At the r2SCAN+rVV10 level, the band of the rock of CH3 bonded to N (mixed with the antisymmetric deformation of CH3 bonded to N; the 2nd highest in wavenumber of 4 such; one mode per cell) at the reacting site after the step O-H* + SiMe2(NMe2)2 → O-SiMe(NMe2)2* + CH4 on α-cristobalite SiO$_{2}$(101) with a single-silanol density of 4.9 nm⁻² (in-plane cell area of 1.6 nm²) (remark: the product may have lower forms) shows a fraction of the band's vibrational character from the assigned motion of 56 %.